* InGaZnO4 in the amorphous phase, O atom (bonded to 1 In, 2 Ga and 1 Zn; to 2 Ga and 1 Zn without the defect; 3.25 Å from the defect) at an O vacancy (charge +2; the missing O was bonded to 1 In, 2 Ga and 1 Zn; nearest metals In at 2.3 Å, Zn at 2.3 Å, Ga at 2.4 Å, Ga at 2.7 Å and Ga at 2.9 Å): DFT-r2SCAN (remark: such values missed their lab check; a learned potential made the glass; includes a lasting rearrangement of the glass) electric quadrupole coupling constant C_Q of the O-17 nucleus 2.65 MHz, η (EFG) 0.83
* In2O3 in the amorphous phase, O atom (bonded to 3 In at 2.14 to 2.18 Å), defect-free, quenched sample 1: r²SCAN with semicore states (remark: such values missed their lab check; a learned potential made the glass) electric quadrupole coupling constant C_Q of the O-17 nucleus 4.64 MHz
* amorphous In-Ga-Zn oxide (In:Ga:Zn = 3:2:1), O atom (bonded to 2 In and 1 Ga; 2.65 Å from the defect) at interstitial H (charge +1; as a hydroxyl; nearest metals In at 2.4 Å, In at 2.6 Å, Ga at 2.6 Å, Ga at 2.6 Å and Zn at 2.7 Å): LAK on r²SCAN geometries (remark: such values missed their lab check; a learned potential made the glass) electric quadrupole coupling constant C_Q of the O-17 nucleus 4.97 MHz
* amorphous In-Ga-Zn oxide (In:Ga:Zn = 4:2:3), O atom (bonded to 3 In and 1 Zn; 3.65 Å from the defect) at an O vacancy (charge +2; the missing O was bonded to 2 In, 1 Ga and 1 Zn; nearest metals Zn at 2.0 Å, In at 2.2 Å, Ga at 2.3 Å, In at 2.6 Å and Zn at 3.1 Å): HSE06 on r²SCAN geometries (remark: such values missed their lab check; a learned potential made the glass) electric quadrupole coupling constant C_Q of the O-17 nucleus 1.41 MHz
* amorphous oxide with a metal composition of In:Ga:Zn = 1:1:4, O atom (bonded to 4 Zn; 3.55 Å from the defect) at an O vacancy holding one H (charge -1; as H on metal; the missing O was bonded to 1 Ga and 2 Zn; nearest metals Zn at 1.6 Å, Zn at 1.7 Å, Zn at 2.1 Å, Zn at 2.2 Å and Zn at 3.3 Å): LAK on r²SCAN geometries (remark: such values missed their lab check; a learned potential made the glass; it may ionize in a larger cell; metals trap two of the electrons, and in HSE06 such forms are almost never as stable as charge +1; includes a lasting rearrangement of the glass) electric quadrupole coupling constant C_Q of the O-17 nucleus 2.38 MHz
* amorphous oxide with a metal composition of In:Ga:Zn = 5:1:3, O atom (bonded to 1 In and 3 Zn; 3.08 Å from the defect) at an O vacancy (charge +2; the missing O was bonded to 2 In and 2 Zn; nearest metals In at 2.4 Å, Zn at 2.5 Å, Zn at 2.5 Å, In at 2.7 Å and Zn at 3.0 Å): LAK on r²SCAN geometries (remark: such values missed their lab check; a learned potential made the glass) electric quadrupole coupling constant C_Q of the O-17 nucleus 1.90 MHz
* amorphous indium zinc oxide with an atomic In:Zn ratio of 1:1, O atom (bonded to 2 In and 1 Zn; 2.89 Å from the defect) at an O vacancy (charge +2; the missing O was bonded to 3 In and 1 Zn; nearest metals In at 2.1 Å, Zn at 2.5 Å, In at 2.6 Å, In at 2.6 Å and In at 3.5 Å): HSE06 on r²SCAN geometries (remark: such values missed their lab check; a learned potential made the glass; includes a lasting rearrangement of the glass) electric quadrupole coupling constant C_Q of the O-17 nucleus 6.03 MHz
* amorphous oxide with a metal composition of In:Ga:Zn = 10:1:1, O atom (of a hydroxyl; neighbours Zn at 1.98 Å (which has 5 O), Zn at 2.11 Å (4 O), In at 2.28 Å (5 O); H at 0.994 Å; 0.99 Å from the defect) at an O vacancy holding two H (charge +2; as one H on metal and a hydroxyl; the missing O was bonded to 2 In, 1 Ga and 1 Zn; nearest metals In at 2.1 Å, Zn at 2.2 Å, In at 2.2 Å, Ga at 2.4 Å and Ga at 3.7 Å): HSE06 on r²SCAN geometries (remark: such values missed their lab check; a learned potential made the glass) electric quadrupole coupling constant C_Q of the O-17 nucleus -5.07 MHz, η (EFG) 0.79
* amorphous oxide with a metal composition of In:Ga:Zn = 1:2:1, O atom (bonded to 3 Ga and 1 Zn at 1.92 to 2.06 Å), defect-free, quenched sample 1: HSE06 on r²SCAN geometries (remark: such values missed their lab check; a learned potential made the glass) electric quadrupole coupling constant C_Q of the O-17 nucleus 2.97 MHz
* amorphous indium gallium oxide with an atomic In:Ga ratio of 1:1, O atom (bonded to 3 In at 2.06 to 2.19 Å), defect-free, quenched sample 1: HSE06 on r²SCAN geometries (remark: such values missed their lab check; a learned potential made the glass) electric quadrupole coupling constant C_Q of the O-17 nucleus 5.12 MHz
* amorphous oxide with a metal composition of In:Ga:Zn = 2:3:1, O atom (bonded to 1 In, 1 Ga and 1 Zn at 1.82 to 2.08 Å), defect-free, quenched sample 1: HSE06 on r²SCAN geometries (remark: such values missed their lab check; a learned potential made the glass) electric quadrupole coupling constant C_Q of the O-17 nucleus 5.18 MHz
* amorphous indium zinc oxide with an atomic In:Zn ratio of 1:2, O atom (bonded to 1 In and 2 Zn at 1.84 to 2.05 Å), defect-free, quenched sample 1: DFT-r2SCAN (remark: such values missed their lab check; a learned potential made the glass) electric quadrupole coupling constant C_Q of the O-17 nucleus 4.78 MHz, η (EFG) 0.44
* Ga2O3 in the amorphous phase, O atom (bonded to 3 Ga at 1.86 to 1.90 Å), defect-free, quenched sample 1: LAK on r²SCAN geometries (remark: such values missed their lab check; a learned potential made the glass) electric quadrupole coupling constant C_Q of the O-17 nucleus 5.96 MHz
* amorphous oxide with a metal composition of In:Ga:Zn = 2:1:2, O atom (bonded to 2 In and 1 Ga; 3.44 Å from the defect) at interstitial H (charge -1; as a hydroxyl; nearest metals Zn at 2.4 Å, Zn at 2.4 Å, Zn at 2.6 Å, In at 2.9 Å and In at 3.0 Å): LAK on r²SCAN geometries (remark: such values missed their lab check; a learned potential made the glass; it may ionize in a larger cell; metals trap two of the electrons, and in HSE06 such forms are almost never as stable as charge +1; includes a lasting rearrangement of the glass) electric quadrupole coupling constant C_Q of the O-17 nucleus 5.50 MHz
* amorphous oxide with a metal composition of In:Ga:Zn = 1:3:6, O atom (bonded to 1 In and 3 Zn; 3.41 Å from the defect) at interstitial H (charge -1; as H on metal; nearest metals Zn at 1.7 Å, In at 1.8 Å, In at 2.7 Å, Zn at 3.3 Å and In at 3.4 Å): DFT-r2SCAN (remark: such values missed their lab check; a learned potential made the glass; usually not the lowest form at this charge) electric quadrupole coupling constant C_Q of the O-17 nucleus -1.95 MHz, η (EFG) 0.39
* amorphous oxide with a metal composition of In:Ga:Zn = 2:1:1, O atom (bonded to 1 In and 3 Zn; 3.19 Å from the defect) at an O vacancy (charge 0; the missing O was bonded to 1 In, 1 Ga and 2 Zn; nearest metals In at 1.5 Å, Ga at 1.8 Å, Zn at 1.8 Å, Zn at 2.8 Å and Ga at 3.7 Å): LAK on r²SCAN geometries (remark: such values missed their lab check; a learned potential made the glass) electric quadrupole coupling constant C_Q of the O-17 nucleus 1.54 MHz
* amorphous In-Ga-Zn oxide (In:Ga:Zn = 5:1:6), O atom (bonded to 1 Ga and 2 Zn; 2.70 Å from the defect) at an O vacancy holding one H (charge +1; as H on metal; the missing O was bonded to 1 In, 1 Ga and 2 Zn; nearest metals Zn at 1.9 Å, In at 2.0 Å, Ga at 2.9 Å, Zn at 3.5 Å and Zn at 3.6 Å): HSE06 on r²SCAN geometries (remark: such values missed their lab check; a learned potential made the glass; includes a lasting rearrangement of the glass) electric quadrupole coupling constant C_Q of the O-17 nucleus -3.82 MHz
* amorphous indium zinc oxide with an atomic In:Zn ratio of 1:3, O atom (bonded to 2 In and 1 Zn; 3.19 Å from the defect) at interstitial H (charge +1; as a hydroxyl; nearest metals Zn at 2.4 Å, Zn at 2.5 Å, Zn at 2.6 Å, In at 2.7 Å and Zn at 2.8 Å): HSE06 on r²SCAN geometries (remark: such values missed their lab check; a learned potential made the glass; includes a lasting rearrangement of the glass; the sign means little, as η is near 1) electric quadrupole coupling constant C_Q of the O-17 nucleus 4.12 MHz
* amorphous oxide with a metal composition of In:Ga:Zn = 4:1:1, O atom (bonded to 2 In and 1 Ga; to 2 In and 2 Ga without the defect; 3.24 Å from the defect) at an O vacancy (charge 0; the missing O was bonded to 2 In and 1 Ga; nearest metals In at 1.6 Å, In at 1.8 Å, Ga at 2.8 Å, In at 3.2 Å and In at 3.9 Å): HSE06 on r²SCAN geometries (remark: such values missed their lab check; a learned potential made the glass; includes a lasting rearrangement of the glass) electric quadrupole coupling constant C_Q of the O-17 nucleus 4.97 MHz
* amorphous indium zinc oxide with an atomic In:Zn ratio of 2:1, O atom (bonded to 2 In and 2 Zn at 2.03 to 2.10 Å), defect-free, quenched sample 1: LAK on r²SCAN geometries (remark: such values missed their lab check; a learned potential made the glass) electric quadrupole coupling constant C_Q of the O-17 nucleus 2.50 MHz
* amorphous oxide with a metal composition of In:Ga:Zn = 3:1:1, O atom (bonded to 1 In, 1 Ga and 1 Zn; to 1 In and 2 Ga without the defect; 3.77 Å from the defect) at interstitial H (charge -1; as a hydroxyl; nearest metals Zn at 2.5 Å, Ga at 2.5 Å, Zn at 2.5 Å, In at 2.6 Å and In at 2.8 Å): LAK on r²SCAN geometries (remark: such values missed their lab check; a learned potential made the glass; it may ionize in a larger cell; metals trap two of the electrons, and in HSE06 such forms are almost never as stable as charge +1; includes a lasting rearrangement of the glass; the sign means little, as η is near 1) electric quadrupole coupling constant C_Q of the O-17 nucleus -3.76 MHz
* amorphous In-Ga oxide (In:Ga = 2:1), O atom (bonded to 2 In and 1 Ga; to 3 In and 1 Ga without the defect; 3.06 Å from the defect) at an O vacancy holding one H (charge -1; as H on metal; the missing O was bonded to 2 In and 1 Ga; nearest metals In at 1.4 Å, In at 1.9 Å, Ga at 2.2 Å, In at 3.4 Å and In at 3.4 Å): DFT-r2SCAN (remark: such values missed their lab check; a learned potential made the glass; metals trap two of the electrons, and in HSE06 such forms are almost never as stable as charge +1; the sign means little, as η is near 1) electric quadrupole coupling constant C_Q of the O-17 nucleus 4.74 MHz, η (EFG) 0.98
* amorphous gallium zinc oxide with an atomic Ga:Zn ratio of 5:1, O atom (bonded to 3 Ga; 3.16 Å from the defect) at an O vacancy (charge 0; the missing O was bonded to 2 Ga and 2 Zn; nearest metals Ga at 1.5 Å, Ga at 1.7 Å, Zn at 2.5 Å, Zn at 2.6 Å and Ga at 3.3 Å): DFT-r2SCAN (remark: such values missed their lab check; a learned potential made the glass) electric quadrupole coupling constant C_Q of the O-17 nucleus 5.37 MHz, η (EFG) 0.40
* amorphous indium gallium oxide with an atomic In:Ga ratio of 1:5, O atom (bonded to 3 Ga at 1.85 to 2.06 Å), defect-free, quenched sample 2: r²SCAN with semicore states (remark: such values missed their lab check; a learned potential made the glass) electric quadrupole coupling constant C_Q of the O-17 nucleus 3.26 MHz
* amorphous oxide with a metal composition of In:Ga:Zn = 3:1:2, O atom (bonded to 1 In, 1 Ga and 2 Zn; 2.79 Å from the defect) at interstitial H (charge +1; as a hydroxyl; nearest metals Zn at 2.3 Å, Zn at 2.3 Å, In at 2.6 Å, In at 2.9 Å and In at 3.0 Å): HSE06 on r²SCAN geometries (remark: such values missed their lab check; a learned potential made the glass) electric quadrupole coupling constant C_Q of the O-17 nucleus -2.84 MHz
* amorphous gallium zinc oxide with an atomic Ga:Zn ratio of 1:2, O atom (bonded to 1 Ga and 3 Zn; 3.65 Å from the defect) at an O vacancy holding one H (charge +1; as H on metal; the missing O was bonded to 4 Zn; nearest metals Zn at 1.8 Å, Zn at 2.0 Å, Zn at 2.5 Å, Zn at 3.0 Å and Ga at 3.0 Å): HSE06 on r²SCAN geometries (remark: such values missed their lab check; a learned potential made the glass) electric quadrupole coupling constant C_Q of the O-17 nucleus -3.99 MHz
* amorphous gallium zinc oxide with an atomic Ga:Zn ratio of 1:1, O atom (bonded to 4 Zn; 2.92 Å from the defect) at an O vacancy holding one H (charge +1; as H on metal; the missing O was bonded to 2 Ga and 2 Zn; nearest metals Zn at 1.6 Å, Zn at 1.9 Å, Ga at 3.1 Å, Zn at 3.1 Å and Ga at 3.2 Å): HSE06 on r²SCAN geometries (remark: such values missed their lab check; a learned potential made the glass; includes a lasting rearrangement of the glass) electric quadrupole coupling constant C_Q of the O-17 nucleus 1.89 MHz
* amorphous oxide with a metal composition of In:Ga:Zn = 1:3:2, O atom (bonded to 2 Ga and 1 Zn at 1.85 to 1.98 Å) (the lower in coupling of 2 such), defect-free, quenched sample 1: DFT-r2SCAN (remark: such values missed their lab check; a learned potential made the glass) electric quadrupole coupling constant C_Q of the O-17 nucleus 4.25 MHz, η (EFG) 0.38
* amorphous In-Ga oxide (In:Ga = 3:1), O atom (bonded to 2 In and 1 Ga at 1.89 to 2.11 Å), defect-free, quenched sample 4: HSE06 on r²SCAN geometries (remark: such values missed their lab check; a learned potential made the glass) electric quadrupole coupling constant C_Q of the O-17 nucleus 5.12 MHz